compound	space group	case	theory	result
δ-tungsten mononitride	-	(11-20) facet, 7.1-Å-thick slab	DFT (PBEsol)	mean distance to the nearest neighbour 2.122 Å; distance between the film's outermost nuclei 5.545 Å; shortest distance between two atoms 2.081 Å
rhombohedral BiSbSe2Te	R3m, no. 160	2D sheet, 2 layers thick	PBE+D3(BJ)	mean distance to the nearest neighbour 2.903 Å; height between the outermost atoms 16.86 Å; mean spacing of the layers 9.636 Å
monoclinic Co2Al5	C2/m, no. 12	(100) facet, 8.4-Å-thick slab	DFT (PBE)	mean distance to the nearest neighbour 2.545 Å; distance between the film's outermost nuclei 8.235 Å; shortest distance between two atoms 2.499 Å
AlCu	-	(100)-oriented film, approximately 11 Å thick, with Ti on the outermost Al sites	DFT (PBEsol)	mean distance to the nearest neighbour 2.546 Å; height between the outermost atoms 9.758 Å; distance from a replaced site to the nearest atom of the rest of the film 2.679 Å
TiNiGe2	Pmn21	(100) surface, 7.8 Å film	DFT (PBEsol)	mean distance to the nearest neighbour 2.450 Å; distance between the film's outermost nuclei 6.167 Å; shortest distance between two atoms 2.340 Å
monoclinic Mo4Re	C2/m, no. 12	(100) facet, 12.7-Å-thick slab	DFT (PBEsol)	mean distance to the nearest neighbour 2.588 Å; distance between the film's outermost nuclei 11.10 Å; shortest distance between two atoms 2.504 Å
chalcopyrite copper indium diselenide	I-42d, no. 122	(110) facet, 6.1-Å-thick slab	r2SCAN meta-GGA	mean distance to the nearest neighbour 2.413 Å; distance between the film's outermost nuclei 4.541 Å; shortest distance between two atoms 2.335 Å
hexagonal TaW2C3	P-6m2, no. 187	(11-20) facet, 4.4-Å-thick slab	DFT (PBEsol)	mean distance to the nearest neighbour 2.080 Å; distance between the film's outermost nuclei 2.845 Å; shortest distance between two atoms 2.035 Å
aluminum arsenide (AlAs)	-	(110) facet, 6.1-Å-thick slab	DFT (PBE)	mean distance to the nearest neighbour 2.466 Å; distance between the film's outermost nuclei 4.502 Å; shortest distance between two atoms 2.451 Å
monoclinic TiSn2S6	C2/m, no. 12	2D sheet, 1L nanosheet	PBE+D3(BJ)	mean distance to the nearest neighbour 2.504 Å; height between the outermost atoms 2.983 Å; lattice constant a 3.569 Å; lattice constant b 18.77 Å
cubic ReSTe	F-43m, no. 216	(001) facet, 5.0-Å-thick slab	DFT (PBEsol)	mean distance to the nearest neighbour 2.441 Å; distance between the film's outermost nuclei 3.311 Å; shortest distance between two atoms 2.291 Å
rhombohedral InAlAsSb	R3m, no. 160	(11-20) facet, 3.9-Å-thick slab	DFT (PBEsol)	mean distance to the nearest neighbour 2.527 Å; distance between the film's outermost nuclei 3.496 Å; shortest distance between two atoms 2.411 Å
GaInO3	R-3	(0001) surface, 9.4 Å film	DFT (PBEsol)	mean distance to the nearest neighbour 1.984 Å; distance between the film's outermost nuclei 7.191 Å; shortest distance between two atoms 1.908 Å
α-SnS	Pnma	(010) surface, 4.0 Å film	DFT (PBE)	mean distance to the nearest neighbour 2.557 Å; distance between the film's outermost nuclei 1.811 Å; shortest distance between two atoms 2.557 Å
monoclinic dicopper tin trisulfide (Cu2SnS3)	Cc, no. 9	(010) facet, 11.3-Å-thick slab	DFT-LDA	mean distance to the nearest neighbour 2.251 Å; distance between the film's outermost nuclei 9.693 Å; shortest distance between two atoms 2.165 Å
hcp gold	-	(0001) facet, 17.0-Å-thick slab	DFT (PBEsol)	mean distance to the nearest neighbour 2.877 Å; distance between the film's outermost nuclei 14.45 Å; shortest distance between two atoms 2.877 Å
rock-salt lead telluride	-	(001) facet, 16.1-Å-thick slab	r2SCAN meta-GGA	mean distance to the nearest neighbour 3.141 Å; distance between the film's outermost nuclei 13.03 Å; shortest distance between two atoms 3.074 Å
hexagonal NiAg	P-6m2, no. 187	(11-20) facet, 9.6-Å-thick slab	DFT (PBE)	mean distance to the nearest neighbour 2.513 Å; distance between the film's outermost nuclei 8.635 Å; shortest distance between two atoms 2.331 Å
trigonal B6N3As2P	P31m, no. 157	(10-10) facet, 13.4-Å-thick slab	DFT (PBE)	mean distance to the nearest neighbour 1.669 Å; distance between the film's outermost nuclei 12.82 Å; shortest distance between two atoms 1.458 Å
hexagonal MoRu	P-6m2, no. 187	(11-20) facet, 9.7-Å-thick slab	DFT (PBE)	mean distance to the nearest neighbour 2.607 Å; distance between the film's outermost nuclei 8.035 Å; shortest distance between two atoms 2.556 Å
TaWC	P3m1	(11-20) surface, 7.7 Å film	DFT (PBEsol)	mean distance to the nearest neighbour 2.089 Å; distance between the film's outermost nuclei 6.179 Å; shortest distance between two atoms 2.033 Å
cubic Mg3Sc	Pm-3m, no. 221	(111) facet, 5.2-Å-thick slab	DFT (PBEsol)	mean distance to the nearest neighbour 2.974 Å; distance between the film's outermost nuclei 2.922 Å; shortest distance between two atoms 2.974 Å
tetragonal TiNbN2	I4_1/amd, no. 141	(001) facet, 6.5-Å-thick slab	DFT (PBE)	mean distance to the nearest neighbour 2.086 Å; distance between the film's outermost nuclei 4.587 Å; shortest distance between two atoms 1.964 Å
orthorhombic titanium monosilicide (TiSi)	Cmmm, no. 65	(010) facet, 12.4-Å-thick slab	DFT (PBEsol)	mean distance to the nearest neighbour 2.618 Å; distance between the film's outermost nuclei 10.44 Å; shortest distance between two atoms 2.617 Å
orthorhombic HfTaNbC3	Imm2, no. 44	(010) facet, 9.0-Å-thick slab	r2SCAN meta-GGA	mean distance to the nearest neighbour 2.168 Å; distance between the film's outermost nuclei 6.825 Å; shortest distance between two atoms 2.056 Å
rhombohedral germanium selenide	-	(11-20) facet, 15.7-Å-thick slab	DFT (PBEsol)	mean distance to the nearest neighbour 2.585 Å; distance between the film's outermost nuclei 13.75 Å; shortest distance between two atoms 2.509 Å
1T-titanium diselenide	-	2D sheet, 1L nanosheet	rev-vdW-DF2	mean distance to the nearest neighbour 2.554 Å; height between the outermost atoms 3.103 Å; lattice constant a 3.513 Å
Sb2Te3	R-3m	sheet, 2 layers	PBE+D3(BJ)	mean distance to the nearest neighbour 3.027 Å; height between the outermost atoms 17.42 Å; mean spacing of the layers 10.03 Å
TaVO4	Cmmm	(010) surface, 10.1 Å film	DFT (PBE)	mean distance to the nearest neighbour 1.968 Å; distance between the film's outermost nuclei 9.310 Å; shortest distance between two atoms 1.914 Å
lanthanum yttrium oxide (LaYO3)	-	(010)-oriented film, approximately 8 Å thick, indexed in the ordered unit cell, with Lu on the outermost La sites	DFT (PBEsol)	mean distance to the nearest neighbour 2.150 Å; height between the outermost atoms 5.971 Å; distance from a replaced site to the nearest atom of the rest of the film 2.096 Å
tungsten (W)	-	(110) facet, 11.2-Å-thick slab	DFT (PBEsol)	mean distance to the nearest neighbour 2.681 Å; distance between the film's outermost nuclei 8.774 Å; shortest distance between two atoms 2.668 Å
Cu2GaBS4	I-4	(100) surface, 7.6 Å film	DFT (PBEsol)	mean distance to the nearest neighbour 2.014 Å; distance between the film's outermost nuclei 7.703 Å; shortest distance between two atoms 1.800 Å